Calculated properties

gaseous Hhfac⁺ (doublet, cation of: hexafluoroacetylacetone (enol)) was studied in ωB97X-D3(BJ), where its shortest carbon–fluorine bond length equals 1.314 Å, its longest C–F bond length equals 1.332 Å, its shortest bond distance r(C–C) equals 1.445 Å, its longest bond distance R(C–C) equals 1.552 Å, its shortest carbon–oxygen bond length equals 1.220 Å and its longest C–O bond length equals 1.259 Å.
the dissociation of gaseous IrCl2(NH2) into IrCl2 and NH2 was studied in ωB97M-V//ωB97X-D3(BJ) (remark: not checked against measurements), where its 0 K bond dissociation energy equals 2.53 eV.
Within r2SCAN on PBEsol geometries, nitrogen atoms inserted at random interstitial positions in CoSi (space group P213) (c = 6.2/100 per lattice site) (remark: run without spin, though such a defect may be magnetic) is found to have an approximate percentage of the projected density of states at EF on Co atoms of 93 %, an approximate percentage of the projected density of states at EF on Si atoms of 5 % and an approximate percentage of the projected density of states at EF on N atoms of 2 %.
A surface Ru atom (bonded to 6 Al and 4 Ru, and to Hf of the adsorbate; 0.1 Å below the adsorbate-free surface's top heavy atom) beside reacted HfCl4 (split into Cl3Hf (on Al and Ru) and Cl (on Al and Ru)) on pristine RuAl(110) (1.00 nm⁻² coverage) was studied in RPBE ΔSCF on r2SCAN+rVV10 geometries (remark: its lab check passed, but had no case like this; its calibration, in a metal, may not carry over; other products may be lower), where its Ru 3d5/2 core-level binding energy (CLBE, Fermi-level reference, aligned to one measured peak) equals 278.85 eV.